amorphous SiO₂ surface bearing 4.1 OH groups per nm², Mo(CO)6 adsorbed on a full inhibitor layer of trimethoxy(phenyl)silane (bound by SiPh(OMe)3 + H* → SiC8H11O2* + CH4O; 2.1 per nm²), less one molecule per cell,, surface cell area 1.45 nm², p = 10 Pa by transition-state theory on ωB97M-V//r²SCAN+rVV10 (remark: not checked against measurements; one patch of a glass that a learned potential made; the reference layer relaxed to a lower form; the slab has a lower form; with estimated vibrations) -> log10 of the equilibrium fractional coverage by the intact molecule, ignoring reactions (250 °C) -6.0
bare tungsten(110), Mo(CO)6 adsorbed on a full inhibitor layer of acetic acid (bound by AcOH → C2H3O2* + ½ H2; 7.4 per nm²), surface cell area 1.48 nm², p = 10 Pa by transition-state theory on optB88-vdW//r²SCAN+rVV10 (remark: not checked against measurements; with estimated vibrations) -> log10 of the equilibrium fractional coverage by the intact molecule, ignoring reactions (250 °C) -8.8
a-Si₃N₄ slab terminated by NH₂ (4.3 nm⁻²) and NH (4.3 nm⁻²), HfCl4 adsorbed on a full inhibitor layer of pivalic acid (bound by tBuCOOH + NH2* → C5H9O2* + NH3; 3.4 per nm²), surface cell area 1.16 nm², p = 10 Pa by transition-state theory on HSE06-D3(BJ)//r²SCAN+rVV10 (remark: not checked against measurements; one patch of a glass that a learned potential made; the slab has a lower form; with estimated vibrations) -> log10 of the equilibrium fractional coverage by the intact molecule, ignoring reactions (250 °C) -9.1
bare ruthenium(0001), trichloro(cyclopentadienyl)hafnium adsorbed on a full inhibitor layer of (dimethylamino)trimethylsilane (bound by SiMe3(NMe2) → SiC5H14N* + ½ H2; 1.9 per nm²), surface cell area 1.57 nm², p = 10 Pa by transition-state theory on optB88-vdW//r²SCAN+rVV10 (remark: not checked against measurements; it binds more strongly between the inhibitors; rates may be too high at low temperature; with estimated vibrations) -> log10 of the equilibrium fractional coverage by the intact molecule, ignoring reactions (250 °C) -8.6
amorphous Al2O3 with 7.2 OH per nm², (dimethylamino)dimethyl(octyl)silane adsorbed, 2.22 nm² cell, gas at 10 Pa by transition-state theory on HSE06-D3(BJ)//r²SCAN+rVV10 (remark: not checked against measurements; crowded by its periodic images; one patch of a glass that a learned potential made; the slab has a lower form) -> log10 of the equilibrium fractional coverage by the intact molecule, ignoring reactions (250 °C) -2.7
bare molybdenum(110), TaCl5 adsorbed on a full inhibitor layer of aniline (bound by aniline → C6H6N* + ½ H2; 2.6 per nm²), surface cell area 1.54 nm², p = 10 Pa by transition-state theory on rev-vdW-DF2//r²SCAN+rVV10 (remark: not checked against measurements; with estimated vibrations) -> log10 of the equilibrium fractional coverage by the intact molecule, ignoring reactions (400 °C) -8.1